{"formula": "tetragonal Mo₄IrCoSi₂", "sg": "P4̄m2", "xc": "DFT-PBEsol", "mean atomic volume [Å3/atom]": 14}
{"formula": "tetragonal GaIn₂AlN₄", "sg": "I4/mmm", "xc": "MACE-MPA-0 (machine-learned potential)", "ΔHf [eV atom⁻¹]": 0.0}
{"formula": "rhombohedral In₂Al₃N₃P₂", "sg": "R3m", "case": "lattice parameters set to Ga₂Al₃N₃P₂ values", "xc": "DFT-PBEsol", "reflectance R at λ = 589 nm [%]": 19.19, "refractive index at 589 nm": 2.526, "imaginary refractive index (589 nm)": 0.265, "refractive index at 193 nm": 2.021, "imaginary refractive index (193 nm)": 2.151}
{"formula": "TaAu5", "sg": "P4/mmm", "case": "+0.75% uniaxial strain along [100]", "xc": "DFT-PBEsol", "mean atomic volume [Å3/atom]": 17}